The reaction As-Se + HF → As-F + H-Se of one molecule with one As-Se bond in As2Se3 glass (at one 2.4 Å bond picked as typical, with the attacked As bonded to 3 Se, and the leaving Se to 2 As at an angle of 100° to the bond, with the molecule beside it, before it reacts) was studied in r2SCAN+rVV10 (remark: a learned potential made the glass), where its Bader charge of the attacked As equals 0.49 e, its Bader charge of the leaving Se equals -0.31 e, its Bader charge of the molecule's F equals -0.80 e and its Bader charge of the transferred H equals 0.70 e.